## amorphous LaAlO$_3$ with one added Zn atom, charge +2, Fermi level at mid-gap, mean over cells' lowest sites
DD-PBE0 on r2SCAN geometries results
remark: not checked against measurements; a learned potential made the glass
solution energy relative to an isolated Zn atom: -1.88 eV

## ruthenium [P6$_3$/mmc, #194], Ag$_{Ru}$ defect
RPBE on r2SCAN geometries results
remark: not checked against measurements
E$_{sol}$(Ag) vs. bulk Ag: 1.93 eV

## titanium trialuminide [I4/mmm, #139], Fe$_{Al}$ defect, the lowest of the inequivalent sites, rich limits set by the pure elements or spontaneous vacancies, ignoring other compounds
RPBE on r2SCAN geometries results
remark: not checked against measurements
dissolution energy of Fe from bulk Fe (Ti-rich): 0.53 eV
dissolution energy of Fe from bulk Fe (Al-rich): 1.04 eV

## a-SiCN:H with 21 at.% H (modeled as Si$_{46}$N$_{32}$C$_{26}$H$_{28}$), one Cl2 molecule, at one cell's lowest site, centred 1.77 Å from the nearest atom of the undisturbed glass, closest contact Cl to H 1.93 Å
r2SCAN+rVV10 results
remark: not checked against measurements; the glass is a bond-switching model; for the intact gas, which may also react with the glass
solution energy (relative to the free gas, negative if bound): 0.78 eV
zero-point energy (ZPE) contribution to the energy of solution: 0.05 eV

## one extra Al atom in a BPSG network with three B and two P to every 14 Si, charge 0, mean over cells' lowest sites
HSE06 on r2SCAN geometries results
remark: not checked against measurements; the glass is a bond-switching model
solution energy relative to an isolated Al atom: -4.43 eV

## titanium diboride [P6/mmm, #191], Cu$_{i}$ defect
RPBE on r2SCAN geometries results
remark: not checked against measurements; may not be converged with the cell's size; it pushes an atom of B off its site
E$_{sol}$(Cu) vs. bulk Cu: 7.88 eV

## zirconium nitride [Fm-3m, #225], Cu$_{N}$ defect
optB86b-vdW on r2SCAN geometries results
remark: not checked against measurements
defect formation energy of dissolved Cu, chemical potentials set by bulk Cu and N$_2$: 5.80 eV

## iridium oxide [P4$_2$/mnm, #136], bound F–vacancy pair, with the vacancy on the Ir site,, F next to 2 Ir and 1 O, host O displaced off the lattice sites, including the vacancy's formation, F taken from F2 gas, removed Ir referred to the pure element
r²SCAN results
remark: not checked against measurements
dissolution energy neglecting zero-point vibrations: 4.40 eV
E$_{sol}$ (with ZPE): 4.43 eV

## PtAl2 [Fm-3m], interstitial N, most stable site, N next to 4 Al and 1 Pt, N taken from N2 gas
r²SCAN results
remark: not checked against measurements; a lower, broken-up form of the interstitial isn't counted
dissolution energy neglecting zero-point vibrations: 1.20 eV
E$_{sol}$ (with ZPE): 1.21 eV

## hydrogenated amorphous carbon (a-C:H) with 36% H (modelled as C96H54), one CH4 molecule, at one cell's lowest site, centred 2.32 Å from the nearest atom of the undisturbed glass, closest contact H to H 1.84 Å
PBE0-D3(BJ) on r2SCAN+rVV10 geometries results
remark: not checked against measurements; the glass is a bond-switching model
solution energy (relative to the free gas, negative if bound): 0.37 eV

## interstitial Mo atom in amorphous hydrogenated silicon nitride, a-SiN:H, containing 20 at.% H, charge +3, Fermi level at mid-gap, mean over cells' lowest sites
HSE06 on r2SCAN geometries results
remark: not checked against measurements; the glass is a bond-switching model; the guest binds to a flaw of the glass in some cells
solution energy relative to an isolated Mo atom: -0.17 eV

## dimolybdenum carbide [Pbcn, #60], Cu$_{C}$ defect, rich limits set by the pure elements or spontaneous vacancies, ignoring other compounds
RPBE on r2SCAN geometries results
remark: not checked against measurements
dissolution energy of Cu from bulk Cu (Mo-rich): 4.01 eV
dissolution energy of Cu from bulk Cu (C-rich): 4.56 eV